crystal  space group  system  theory  result  experiment
alpha-quartz GeO2  -  biaxially strained by -2% in the (10-10) plane  DFT-PBE  lattice constant c 5.651 Å; density 4.129 g/cm³; mean distance to the nearest neighbour 1.763 Å; shortest distance from Ge to its first shell of neighbours 1.762 Å; longest distance from Ge to its first shell of neighbours 1.770 Å; strain normal to the (10-10) plane 1.654 %  unstrained GeO2 (hexagonal, α-quartz type, P3121): density 4.228 g/cm³; unstrained GeO2 (α-quartz type, P3221): a = 4.984, c = 5.648 Å
CoNiC2O6  R-3  -0.8% biaxial strain in the (10-10) plane  DFT-PBE  lattice constant c 14.84 Å; density 4.250 g/cm³; mean distance to the nearest neighbour 1.455 Å; shortest distance from Ni to its first shell of neighbours 2.076 Å; longest distance from Ni to its first shell of neighbours 2.095 Å; strain normal to the (10-10) plane 0.568 %  -